DFT results

compound & symmetry & case & functional & remark & result \\
\hline
SiH2F* on Si-terminated CoSi2(111) & - & - & rev-vdW-DF2 & - & shortest Si–Co bond length between adsorbate and surface 2.35 Å; minimum Si(ads)-Si(surf) bond distance 2.83 Å; intra-adsorbate F–Si bond length 1.64 Å; intra-adsorbate Si–H bond length 1.50 Å \\
RuAl & Pm-3m, no. 221 & substitutional Sc on the Al sublattice at an anti-phase boundary on (112), with a shift of 1/2[11-1], after sliding sideways from the ideal structure & r2SCAN & not checked against measurements & E_seg at the site nearest the fault plane, negative for binding -0.272 eV \\
complex of one oxygen vacancy and 2 hydrogen atoms near the a-Al2O3/a-InGaZn4O7 interface & - & 1.0 Å into the amorphous InGaZn4O7 from interface 1 & HISS & one site in one model; one charge is only metastable; the glass itself may hold the carrier; the same calculation in HSE06 missed its lab check & thermodynamic transition level ε(+2/0) relative to the valence band maximum of amorphous InGaZn4O7 3.56 eV \\
aqueous equilibrium [Sb(OH)3] + H3PO4 + H2O ⇌ [Sb(H2PO4)(OH)2(H2O)2] & - & ligand, in any protonation state: phosphate & DLPNO-CCSD(T)/CBS//B3LYP-D4 plus ωB97M-V/SMD solvation with no outer waters & not checked against measurements, and ωB97M-V/SMD's mean absolute error on binding constants is 8.1 log units & log10 equilibrium constant (25 °C) -0.4 \\
β-Si3N4 (0001) facet functionalized with NH2 at 6.0/nm² and NH at 6.0/nm² & - & C atom (in C2H6In; bonded to 3 H and In; one of 2 alike) of the adsorbed product of the step N-H* + InMe3 → N-InMe2* + CH4, coverage 0.67 per nm² & r2SCAN+rVV10 & the product may have lower forms & C–H bond length 1.09 Å; C–In bond length 2.21 Å; height above the topmost non-hydrogen atom of the adsorbate-free surface 2.2 Å \\
clean molybdenum (110) surface & - & reaction Mo(NtBu)2(NMe2)2 → Mo(NtBu)2(NMe2)* + NMe2* (Mo(NtBu)2(NMe2)2 = bis(tert-butylimido)bis(dimethylamido)molybdenum) at a full inhibitor layer of ethanol (bound by EtOH → C2H5O* + ½ H2; 5.9 per nm²), 1.54 nm² cell & r2SCAN+rVV10 & not checked against measurements; an unconfirmed saddle; its electronic state is in doubt; the inhibitors move aside, over an unknown barrier & apparent barrier (transition state vs. separated reactants) 2.29 eV; activation barrier from the adsorbed state 3.05 eV; shift of the transition-state energy by the inhibitor, inhibited less uninhibited surface, each at its best site 6.94 eV \\
amorphous indium gallium oxide with an atomic In:Ga ratio of 3:1 & - & Ga atom (bonded to 6 O; to 5 O without the defect; 2.59 Å from the defect) at an O vacancy holding two H (charge +2; as one H on metal and a hydroxyl; the missing O was bonded to 3 In; nearest metals In at 1.8 Å, In at 2.2 Å, In at 2.3 Å, In at 3.7 Å and In at 3.7 Å) & r2SCAN & such values missed their lab check; a learned potential made the glass & ⁷¹Ga quadrupole coupling C_Q (eQV_zz/h) 17.2 MHz; asymmetry ηQ of the quadrupole coupling tensor 0.12 \\
HfO2/SiO2 on Si0.75Ge0.25(001) pseudomorphically strained to Si & - & Si atom (bonded to 3 Si at 2.34 to 2.35 Å and 1 Ge at 2.41 Å; 2.4 Å from the defect's centre; 6.0 Å into the Si0.75Ge0.25 from the Si0.75Ge0.25/SiO2 interface at the channel's lower face) at interstitial H (charge -1; 7.5 Å into the Si0.75Ge0.25 from the Si0.75Ge0.25/SiO2 interface at the channel's lower face) in a stack & PBEsol ΔSCF on HSE06 geometries & atoms' shifts narrowly missed their lab check; one small model of the interface; the alloy is an ordered stand-in; the frozen core made Si's shifts 12% too large in test molecules & Si 2p core-level shift relative to the mean binding energy inside defect-free Si0.75Ge0.25 -0.23 eV; initial-state Si 2p CLS vs. the mean line of the defect-free Si0.75Ge0.25 interior -0.23 eV; final-state contribution to the Si 2p binding-energy shift relative to the mean line inside defect-free Si0.75Ge0.25 0.00 eV \\